Simulation summary

PBEsol ΔSCF on r2SCAN+rVV10 geometries run on α-cristobalite SiO2(101) surface with 4.9 single silanol groups per nm², Sr atom (in C10H15Sr; bonded to 5 C, and to 4 O of the surface) of reacted Sr(C5Me5)2 (split into C10H15Sr (on O) and C10H16 (with H from the slab, with no bond to the surface)), θ = 0.61 nm⁻² (remark: not checked against measurements; other products may be lower) finished: core-level Sr 3d5/2 binding-energy shift (relative to Sr bonded to 10 C in gaseous Sr(C5Me5)2) = -0.27 eV